Task: estimate the RPBE//rev-vdW-DF2 result for the reaction AlH2(EtCp)* → AlH(EtCp)* + H* on Al-terminated NiAl(100) (remark: this method puts whole depositions too far uphill; an adsorbate's ring lies on the surface, and has nearly left its metal).
Answer: ΔE_rxn (species adsorbed separately) -0.07 eV

Q: What does r²SCAN+rVV10//rev-vdW-DF2 give for the step CH3OH* → CH3* + OH* on the (10-15) surface of ruthenium precovered with 1.8 (Cp) per nm² (surface cell area 1.69 nm²) (remark: not checked against measurements)?
A: The ΔE_rxn (species adsorbed separately) is -1.85 eV.

Q: What does PBE0-D3(BJ) on r²SCAN+rVV10 geometries give for the reaction Mg-O + HF → Mg-F + H-O of one molecule with one Mg-O bond in a-MgAl2O4 (one representative site: d(Mg–O) = 2.32 Å, attacked Mg neighbors 6 O, leaving O neighbors 2 Al + 2 Mg, ∠Mg–O–X = 84°, 91°, 134° from this bond) (remark: the same calculation in r2SCAN+rVV10 missed its lab check on reaction energies; a learned potential made the glass; other bonds change too; the search is unsure in glasses with a metal; the molecule falls apart with no barrier)?
A: The reaction energy ΔE referenced to the isolated molecule and the bare glass, negative if favorable is -0.69 eV.

Q: What does RPBE//rev-vdW-DF2 give for *C2H2 → *CHC + *H over Rh(100) (remark: not checked against measurements)?
A: The ΔE_rxn (species adsorbed separately) is 0.16 eV.

Q: What does RPBE//rev-vdW-DF2 give for the reaction AlH2(N(CH3)3)* → AlH(N(CH3)3)* + H* on Al/Cu-terminated θ-CuAl2(101) (remark: this method puts whole depositions too far uphill)?
A: The ΔE_rxn (species adsorbed separately) is -0.21 eV.

Task: estimate the rev-vdW-DF2 result for the reaction CH2C* → CH2* + C* on Ir(100) (remark: not checked against measurements).
Answer: ΔE_rxn (species adsorbed separately) -0.11 eV

Task: estimate the r²SCAN on r²SCAN+rVV10 geometries result for the reaction Ge-O + CH3OH → Ge-OCH3 + H-O of one molecule with one Ge-O bond in amorphous GeO2 (at one 1.77 Å bond picked for a low product, with the attacked Ge bonded to 4 O, and the leaving O to 2 Ge at an angle of 111° to the bond) (remark: the same calculation in r2SCAN+rVV10 missed its lab check on reaction energies; a learned potential made the glass; other bonds change too; the attacked bond doesn't fully break).
Answer: reaction energy ΔE referenced to the isolated molecule and the bare glass, negative if favorable -0.56 eV

Q: What does RPBE//rev-vdW-DF2 give for the dissociation of adsorbed CH3N into adsorbed CH3 and N on the Al/Ru-terminated RuAl(110) surface (remark: not checked against measurements)?
A: The ΔE_rxn (species adsorbed separately) is 0.12 eV.

Task: estimate the r²SCAN+rVV10//rev-vdW-DF2 result for the reaction Al(iPr-amd)(C2H5)2* → Al(iPr-amd)(C2H5)* + C2H5* on Al/Cu-terminated η2-CuAl(001) (axes b < c < a) (iPr-amd: N,N'-diisopropylacetamidinate) (remark: this method puts whole depositions too far uphill).
Answer: ΔE_rxn (species adsorbed separately) -1.27 eV

Q: What does HSE06-D3(BJ)//r²SCAN+rVV10 give for the etch step SOCl2(g) → Cl (on 4 Sr) + SOCl (on 1 O and 3 Sr), with the surface's Ti-O, Sr-O, Sr-O and Sr-O parted (SOCl2 breaking its S-Cl bond) on bare tetragonal SrTiO3(001), SrO-ended (1.21 nm² cell) (remark: not checked against measurements)?
A: The energy change from the separated reactants to the product is -5.27 eV.

Task: estimate the rev-vdW-DF2//r²SCAN+rVV10 result for the reaction PH* → P* + H* (decomposition of an adsorbed fragment; the group's H moves to a surface Si atom that is two bonds from its site) bridging the two atoms of one dimer (Si and Si) on otherwise uncovered Si0.5Ge0.5(001)-2×1, commensurate with the silicon lattice at −2.0% strain (2.36 nm² surface cell) (remark: not checked against measurements; one random arrangement of the alloy).
Answer: E_rxn 0.09 eV

Task: estimate the RPBE//r²SCAN+rVV10 result for the reaction SnH2* → SnH* + H* (decomposition of an adsorbed fragment; the group's H moves to a surface Ge atom that is two bonds from its site) bridging the two atoms of one dimer (Ge and Ge) on otherwise unpassivated Ge(001)-(2×1) (2.56 nm² surface cell) (remark: not checked against measurements).
Answer: E_rxn -0.88 eV

Task: estimate the r²SCAN+rVV10 result for the reaction Si-H + H2 → Si-H + H2 of one molecule with one Si-H bond in Si52N56H16 supercell representing Si-rich amorphous SiN:H with 13 at% H (for one typical 1.49 Å Si–H bond, with the attacked Si bonded to 1 H, 1 N and 2 Si, and the leaving H to 1 Si) (remark: this method missed its lab check on reaction energies; the glass is a bond-switching model; an exchange, so it measures only a rearrangement of the glass).
Answer: energy change on reaction (starting from the free gas and the empty glass, by-product lost to the gas phase, negative if energetically favoured) 0.00 eV

Q: What does r²SCAN+rVV10//rev-vdW-DF2 give for the reaction Si2H6* + F* → SiH3SiH2* + HF* on Ru/Si-terminated CsCl-type RuSi(110) precovered with 12.3 F per nm² (surface cell area 0.97 nm²) (remark: not checked against measurements; the surface itself rearranges; the layer rearranges into a lower form than its reference; an adsorbed state may be short-lived; it may split as it lands; a pose with a barely broken bond is lower; an adsorbate has partly split; the layer has a lower arrangement that the search missed; may include a further rebuilding of the surface)?
A: The ΔE_rxn (species adsorbed separately) is -0.69 eV.

Q: What does RPBE//rev-vdW-DF2 give for SiH3CH3_ad → CH3_ad + SiH3_ad on I-precovered NbSi2(10-12) (Si-term., 5.2 I_ad/nm²) (surface cell area 1.53 nm²) (remark: not checked against measurements; the surface itself rearranges; an adsorbed state may be short-lived; the layer rearranges into a higher form than its reference, and a lower one may exist)?
A: The ΔE_rxn (species adsorbed separately) is -0.41 eV.

Q: What does HSE06-D3(BJ)//r²SCAN+rVV10 give for the etch step *Al + *NH + HF(g) + H2O(g) → *Al-F + *NH-H + H2O(g) (HF splitting its H-F bond over Al and NH, with H2O as the proton's relay) on AlN(10-10) with all top-layer Al and N atoms singly terminated by NH2 and H, respectively (0.93 nm² surface cell) (remark: not checked against measurements; other bonds change too)?
A: The E_rxn (non-interacting products minus non-interacting reactants) is -0.69 eV.

Q: What does r²SCAN+rVV10 give for the etch step (*Si)SiF3 + F(g) → *Si• + SiF4(g) (F• breaking the last Si-Si back bond) on Si(111), with one H on each top Si atom (1.15 nm² cell) (remark: not checked against measurements)?
A: The energy of the separated products relative to the separated reactants is -3.77 eV.

Q: What does r²SCAN+rVV10 give for the reaction Si-CH3 + H2S → Si-SH + CH4 of one molecule with one Si-CH3 bond in amorphous hydrogenated silicon carbide (a-SiC:H) containing 42 at.% hydrogen (Si40C44H60 model) (one representative site: d(Si–C) = 1.86 Å, attacked Si neighbors 4 C, leaving C neighbors 3 H + 1 Si, ∠Si–C–X = 107°, 113°, 114° from this bond) (remark: this method missed its lab check on reaction energies; the glass is a bond-switching model)?
A: The energy change on reaction (starting from the free gas and the empty glass, by-product lost to the gas phase, negative if energetically favoured) is -0.87 eV.

Q: What does rev-vdW-DF2 on r²SCAN+rVV10 geometries give for the reaction Si-Si + H2S → Si-SH + H-Si of one molecule with one Si-Si bond in hydrogenated amorphous silicon, with 10% H (modelled as H12Si108) (mean over 3 typical bonds) (remark: the same calculation in r2SCAN+rVV10 missed its lab check on reaction energies; a learned potential made the glass; some cells of the glass have a lower form; many such bonds gave no path; at some sites the attacked bond doesn't fully break)?
A: The reaction energy ΔE referenced to the isolated molecule and the bare glass, negative if favorable is 0.76 eV.

Q: What does optB88-vdW//rev-vdW-DF2 give for the reaction Al(EtCp)(CH3)2* → Al(EtCp)(CH3)* + CH3* on Al-terminated Ni2Al3(10-11) (remark: this method puts whole depositions too far uphill; an adsorbate's ring lies on the surface, and has nearly left its metal)?
A: The ΔE_rxn (species adsorbed separately) is -0.22 eV.

Q: What does r²SCAN+rVV10//rev-vdW-DF2 give for CH3CH(CH3)O* → CH3C(CH3)O* + H* on the Si/Ti-terminated C54-TiSi2(131) surface (lattice parameters a < b < c) (remark: not checked against measurements)?
A: The ΔE_rxn (species adsorbed separately) is 0.49 eV.

Q: What does r²SCAN+rVV10//rev-vdW-DF2 give for the loss of one H atom from adsorbed CH3OH to the Mo(321) surface, leaving CH3O* and H*, at a fluorine precoverage of 10.8 atoms per nm² (surface cell area 1.11 nm²) (remark: not checked against measurements)?
A: The ΔE_rxn (species adsorbed separately) is -1.03 eV.

Q: What does r²SCAN+rVV10 give for the reaction InMe2* → InMe* + Me* (further dissociation; following InMe3 → InMe2* + Me*; the grafted In is bonded to one N of the surface) on adsorbate-free TiN(100) (1.16 nm² surface cell) (remark: not checked against measurements; its electronic state is in doubt; the reference surface relaxed to a lower form)?
A: The E_rxn is 0.08 eV.

Q: What does ωB97M-V//r²SCAN+rVV10 give for the ligand transfer F* + AlCl(CH3)2 → CH3* + AlFCl(CH3), which hands CH3 to a top Sc atom (originally bonded to 5 F; already with 2 CH3 in place of as many F) on 5-coordinated surface site of ScF3 (100) (1.62 nm² surface cell) (remark: not checked against measurements; other bonds change too; the product has a lower form)?
A: The energy of the separated products relative to the separated reactants is 1.37 eV and the energy change on desorption of the gaseous product is 1.15 eV.

Q: What does RPBE//rev-vdW-DF2 give for the reaction Si3H8* → SiH3SiH2SiH2* + H* on Co/Si-terminated CoSi(100) precovered with 1.9 (Cp) per nm² (1.56 nm² cell) (remark: not checked against measurements; an adsorbate has partly split; an adsorbed state may be short-lived; it may split as it lands)?
A: The ΔE_rxn (species adsorbed separately) is -0.43 eV.

Task: estimate the RPBE//rev-vdW-DF2 result for the reaction SiOC(CH3)(CHC(CH3)(O))* → acac* + Si* on Co/Si-terminated CoSi2(110) (acac: acetylacetonate) (remark: not checked against measurements).
Answer: ΔE_rxn (species adsorbed separately) -0.04 eV

Task: estimate the rev-vdW-DF2 result for SiH3F* → SiH3* + F* on Si-terminated HfSi(210) (b < c < a) (remark: not checked against measurements).
Answer: ΔE_rxn (species adsorbed separately) -0.27 eV

Task: estimate the optB88-vdW//rev-vdW-DF2 result for the reaction OH* → H* + O* on Si-terminated tetragonal WSi2(112) precovered with 14.5 O per nm² (1.24 nm² cell) (remark: not checked against measurements; the surface itself rearranges; the layer rearranges into a higher form than its reference, and a lower one may exist; the layer rearranges into a lower form than its reference; the layer has a lower arrangement that the search missed; may include a further rebuilding of the surface).
Answer: ΔE_rxn (species adsorbed separately) 0.05 eV

Q: What does HSE06-D3(BJ)//r²SCAN+rVV10 with a ωB97M-V cluster correction give for the reaction O-H* + O-La(OH)2* → (O)2La(OH)* + H2O (condensation; following O-H* + LaCp3 → O-La(C5H5)2* + CpH and then O-La(C5H5)2* + H2O → O-La(C5H5)(OH)* + CpH and then O-La(C5H5)(OH)* + H2O → O-La(OH)2* + CpH; the grafted La is bonded to two O and three OH of the surface) on amorphous SiO2 with 4.1 × 10¹⁴ OH groups/cm² (1.45 nm² supercell) (remark: not checked against measurements; one patch of a glass that a learned potential made; other bonds change too; the initial surface has a lower form)?
A: The E(separated products) − E(initial state) is 0.36 eV and the reaction energy to the adsorbed products, before desorption is -0.58 eV.

Task: estimate the PBE0-D3(BJ) on r²SCAN+rVV10 geometries result for the reaction Si-N + HCl → Si-Cl + H-N of one molecule with one Si-N bond in non-crystalline SiCN hydrogenated to 21 at.% H (cell formula Si46N32C26H28) (averaged over 3 representative bonds) (remark: the same calculation in r2SCAN+rVV10 missed its lab check on reaction energies; the glass is a bond-switching model; this glass's gap and easiest reactions may be those of defects; many such bonds gave no path; at some sites the attacked bond doesn't fully break).
Answer: reaction energy ΔE referenced to the isolated molecule and the bare glass, negative if favorable 0.69 eV

Q: What does r²SCAN+rVV10 give for the etch step *Ga + *AsH + HCl(g) + H2O(g) → *Ga-Cl + *AsH-H + H2O(g) (HCl splitting its H-Cl bond over Ga and AsH, with H2O as the proton's relay) on (110) surface of GaAs capped with one OH on each top-layer Ga and one H on each top-layer As (1.35 nm² surface cell) (remark: not checked against measurements; other bonds change too; the surface is metastable, as it has a lower form)?
A: The energy of the separated products relative to the separated reactants, at the most favourable site found is -0.24 eV.

Task: estimate the RPBE//r²SCAN+rVV10 result for the reaction H* + H* → H2(g) (recombinative desorption) at two top atoms that face each other across a trough (Ge-H and Sn-H) on H-terminated Ge(110) (1.36 nm² surface cell) (remark: not checked against measurements).
Answer: ΔE to the non-interacting products (reaction energy) 0.75 eV, reaction energy to the adsorbed products, before desorption 0.78 eV and ΔE_des of the gaseous product -0.03 eV